Computed values

Crystal  Symmetry  Method  Remark  Formation energy [eV per atom]  experiment
SnFe₂U₂  P4/mbm, No. 127  r²SCAN  doubtful: it includes the strain energy of another functional's geometry  0.08  -
ZrSeTe  P1, No. 1  r²SCAN+D3(BJ)  -  -1.31  -
Li₂SiF₆ (lithium silicofluoride)  P321, No. 150  HSE  doubtful: it includes the strain energy of another functional's geometry  -3.28  formation enthalpy -3.315 eV/atom (298 K)
RuNiCoGa  F-43m  RPA@PBEsol  doubtful: it includes the strain energy of another functional's geometry  -0.07  -
Au₂MgSiSe₄  I-42m, No. 121  PET-OMAD-S (machine-learned potential)  -  -0.34  -
WPbS₂Se₂  P-3m1, No. 164  TM  doubtful: it includes the strain energy of another functional's geometry  -0.11  -
Ti2ZrMoS8  P2/m  r²SCAN+rVV10  doubtful  -1.41  -
ordered In₁.₅Al₀.₅NAs  Pmm2, No. 25  r²SCAN  -  -0.19  -